Compound & Symmetry & Case & Functional & Remark & E$_{form}$ [eV atom⁻¹] \\
\hline
Zr2TaGe6 & C222 & - & WC & doubtful: it includes the strain energy of another functional's geometry & -0.5 \\
Sc4Pt2CuZn & R-3m & - & r2SCAN+SOC & doubtful: it includes the strain energy of another functional's geometry & -0.9 \\
Sn$_4$Hg$_2$Se$_3$Te$_3$ & No. 6 & - & DFT-HSE06 & - & -0.3 \\
MoVPt$_2$Se$_8$ & No. 3 & free-standing 2D crystal, layer count 1 & r2SCAN+rVV10 & doubtful & -0.4 \\